Computed values

Task: estimate the PBE result for a (010) slab of ordered Ta₀.₇₅Nb₀.₂₅ [#65] (4.7 Å film).
Answer: surface energy 2.30 J/m2

Task: estimate the PBE result for a (100) slab of GeSc₂Te₄ [#119] (8.9 Å film).
Answer: surface energy 0.25 J/m2

Task: estimate the PBE result for ordered K₀.₅Li₀.₅BiAlTaO₆ [#107] (remark: doubtful: the cell and its end members may not have kept one structure).
Answer: mixing energy relative to KBiAlTaO₆ and LiBiAlTaO₆ in the P4mm structure -2.266 meV atom⁻¹

Q: What does rSCAN give for Rb3Na [Fm-3m] (remark: doubtful: it includes the strain energy of another functional's geometry)?
A: The enthalpy of mixing ΔH_mix with respect to pure Im-3m rubidium and Im-3m sodium is 29.06 meV atom⁻¹.

Q: What does PBE+D3 give for a (010) slab of BiSbSeTe₂ [#8] (6.4 Å film) (remark: doubtful: it includes the strain energy of another functional's geometry)?
A: The surface energy is 0.65 J/m2.

Q: What does MACE-MPA-0 (machine-learned potential) give for a (001) slab of Sn₂Ni₃Sb₂ [#12] (5.1 Å film)?
A: The surface energy is 0.62 J/m2.

Q: What does PBE give for a (11-20) slab of HfAl₂CdO₆ [#164] (5.1 Å film)?
A: The electron affinity (EA) is 3.27 eV.

Task: estimate the PBE result for the (001) surface of AlTaO4 [C2/m] (18.6 Å film).
Answer: surface energy 0.73 J/m2